Simulation summary

C2O5Rh (P-1, No. 2) was studied in r²SCAN+rVV10, where its calculated smallest direct gap equals 0.83 eV. Within DFT (r2SCAN), Ta3V6MnSi2 (P3m1) is found to have a modulus of rigidity of 75 GPa and a Young's modulus E of 197 GPa.